DFT results

According to HISS, O vacancy with 2 added H atoms near the amorphous Al2O3/amorphous In3GaZn2O8 interface (0.4 Å into the a-In3GaZn2O8 from interface 1) (remark: one site in one model; shallow levels aren't counted; the passivant doesn't stay bonded at the defect) has a stable charge state at the VBM of amorphous In3GaZn2O8 of 4 e and a thermodynamically stable charge state for EF at the a-In3GaZn2O8 CBM of 2 e.
According to TASK, V_O + N near the interface of a-HfO2 on a-In3GaZn2O8 (0.5 Å into the a-In3GaZn2O8 from interface 1) (remark: one site in one model; shallow levels aren't counted; includes a wider rearrangement of the stack) has a stable charge state at the VBM of amorphous In3GaZn2O8 of 3 e and a thermodynamically stable charge state for EF at the a-In3GaZn2O8 CBM of -1 e.